Calculations on the reaction GeCl4(g) → GeCl3* + Cl* (dissociative adsorption; GeCl3 goes to the Ge atom and Cl to the Si atom) at the two atoms of one dimer (bare Si and bare Ge) on otherwise H-covered Si(001)-2×1 (2.36 nm² cell) with transition-state theory on r²SCAN+rVV10 (remark: this method missed its lab check on barriers) yield a log₁₀ of the rate of crossing the barrier from the gas, per free site, in s⁻¹, at p = 1 Torr and T = 400 °C of 3.5, a log₁₀ of the rate of crossing the barrier from the gas, per free site, in s⁻¹, at p = 1 Torr and T = 600 °C of 3.1, a log₁₀ of the rate of crossing the barrier from the gas, per free site, in s⁻¹, at p = 1 Torr and T = 800 °C of 2.9, a log₁₀ of the rate of crossing the barrier from the gas, per free site, in s⁻¹, at p = 1 Torr and T = 1000 °C of 2.8, a log10 of the rate coefficient in s⁻¹ for crossing the barrier out of the adsorbed state at 400 °C of 11.6 and a log10 of the rate coefficient in s⁻¹ for crossing the barrier out of the adsorbed state at 600 °C of 11.8.
Calculations on the reaction H(g) + Cl* → HCl(g) (abstraction by a radical) at a surface Ge atom on Cl-covered Ge(001)-2×1 (2.56 nm² cell) with transition-state theory on HSE06-D3(BJ)//r²SCAN+rVV10 (remark: r2SCAN+rVV10 missed its lab check on barriers) yield a log₁₀ of the rate of crossing the barrier from the gas, per free site, in s⁻¹, at p = 1 Torr and T = 300 °C of 4.9, a log₁₀ of the rate of crossing the barrier from the gas, per free site, in s⁻¹, at p = 1 Torr and T = 400 °C of 5.1 and a log₁₀ of the rate of crossing the barrier from the gas, per free site, in s⁻¹, at p = 1 Torr and T = 500 °C of 5.2.
With transition-state theory on r²SCAN+rVV10, we obtain for the reaction GeH4(g) + Cl* → GeH3* + HCl(g) (exchange with a surface group; the two bonds swap partners) at a surface Si atom on Si(001)-2x1:Cl (2.36 nm² surface cell) (remark: not checked against measurements) a log₁₀ of the rate of crossing the barrier from the gas, per free site, in s⁻¹, at p = 1 Torr and T = 400 °C of -10.0, a log₁₀ of the rate of crossing the barrier from the gas, per free site, in s⁻¹, at p = 1 Torr and T = 600 °C of -7.0, a log₁₀ of the rate of crossing the barrier from the gas, per free site, in s⁻¹, at p = 1 Torr and T = 800 °C of -5.0 and a log₁₀ of the rate of crossing the barrier from the gas, per free site, in s⁻¹, at p = 1 Torr and T = 1000 °C of -3.6.
With transition-state theory on HSE06-D3(BJ)//r²SCAN+rVV10, we obtain for the reaction H(g) + SiH2Cl* → SiH2* + HCl(g) (abstraction by a radical) at a surface C atom on otherwise H-covered 4H-SiC(000-1) (a neighbouring C bears H, 0.98 nm² cell) (remark: r2SCAN+rVV10 missed its lab check on barriers) a base-10 logarithm of the forward reaction rate (s⁻¹ per vacant site) for the gaseous reactant at 1 Torr and 1100 °C of 3.3, a base-10 logarithm of the forward reaction rate (s⁻¹ per vacant site) for the gaseous reactant at 1 Torr and 1350 °C of 3.7 and a base-10 logarithm of the forward reaction rate (s⁻¹ per vacant site) for the gaseous reactant at 1 Torr and 1600 °C of 4.0.
Calculations on the etch step (*O)3Si(OH) + FNO(g) → (*O)3SiF + OH(NO)(g) (FNO replacing OH) on hydroxylated (101) surface of α-cristobalite SiO2 with 4.9 single silanol groups nm⁻² (1.63 nm² surface cell) with transition-state theory on RPBE//r²SCAN+rVV10 (remark: r2SCAN+rVV10 missed its lab check on barriers; a lower path may exist) yield a log10 of the rate per vacant site in s⁻¹ for barrier crossing from the gas phase, 1 Torr and 25 °C of -11.8, a log10 of the rate per vacant site in s⁻¹ for barrier crossing from the gas phase, 1 Torr and 250 °C of -6.4, a log10 of the rate per vacant site in s⁻¹ for barrier crossing from the gas phase, 1 Torr and 600 °C of -3.4 and a log10 of the unimolecular rate constant in s⁻¹ at 25 °C, adsorbed state to transition state of -1.7.
With transition-state theory on r²SCAN+rVV10, we obtain for the reaction N-AlMe(OiPr)* + NH3 → N-Al(NH2)(OiPr)* + CH4 (co-reactant's ligand exchange; following N-H* + AlMe2(OiPr) → N-AlMe(OiPr)* + CH4; the grafted Al is bonded to one N and two NH2 of the surface) on β-Si3N4(0001) substrate with reactive-site densities of 6.0 NH2/nm² and 6.0 NH/nm² (1.50 nm² surface cell) (remark: this method missed its lab check on barriers; a lower path may exist) a log₁₀ of the rate of crossing the barrier from the gas, per free site, in s⁻¹, at p = 1 Torr and T = 100 °C of -6.4, a log₁₀ of the rate of crossing the barrier from the gas, per free site, in s⁻¹, at p = 1 Torr and T = 200 °C of -4.4, a log₁₀ of the rate of crossing the barrier from the gas, per free site, in s⁻¹, at p = 1 Torr and T = 300 °C of -3.0, a log₁₀ of the rate of crossing the barrier from the gas, per free site, in s⁻¹, at p = 1 Torr and T = 400 °C of -2.0, a log10 of the rate coefficient in s⁻¹ for crossing the barrier out of the adsorbed state at 100 °C of -1.0 and a log10 of the rate coefficient in s⁻¹ for crossing the barrier out of the adsorbed state at 200 °C of 1.9.
Calculations on the etch step CF4(g) → CF3 (on 1 Ga and 1 N) + F (on 1 Ga) (CF4 breaking its C-F bond) on pristine GaN(10-10) (0.99 nm² surface cell) with transition-state theory on r²SCAN+rVV10 (remark: not checked against measurements) yield a base-10 logarithm of the reaction rate in s⁻¹ per unoccupied site, starting from the gaseous reactant at 1 Torr and 25 °C of -21.2, a base-10 logarithm of the reaction rate in s⁻¹ per unoccupied site, starting from the gaseous reactant at 1 Torr and 250 °C of -11.1, a base-10 logarithm of the reaction rate in s⁻¹ per unoccupied site, starting from the gaseous reactant at 1 Torr and 600 °C of -5.4, a common logarithm of the rate coefficient in s⁻¹ for crossing the barrier from the adsorbed state at 25 °C of -15.9, a common logarithm of the rate coefficient in s⁻¹ for crossing the barrier from the adsorbed state at 250 °C of -3.9 and a common logarithm of the rate coefficient in s⁻¹ for crossing the barrier from the adsorbed state at 600 °C of 2.5.